Simulation summary

G0W0+BSE gives Sr3Sb2O8 (space group R-3m) (+1% biaxial strain in the (0001) plane) a binding energy E_bind of the lowest momentum-direct exciton of 0.942 eV, an EX (lowest bright state) of 4.450 eV and a n_BSE(589 nm) of 1.852.